Computed values

## BaTiO₃ crystallized in a perovskite lattice, biaxially strained (111) film, ε = -2%, space group R3m, pseudo-cubic frame with a ≤ b ≤ c
GGA-PBEsol results
remark: the same calculation in PBEsol on the r2SCAN+rVV10 structure missed its lab check
electronic contribution to the permittivity along a: 6.23
high-frequency dielectric constant along b: 6.23
ε_∞ (E ∥ c): 6.25